Simulation summary

| Compound | Symmetry | Theory | Theoretical minimum direct energy gap [eV] |
|---|---|---|---|
| Sc2CF2 | P-3m1 | M08-SO | 4.930 |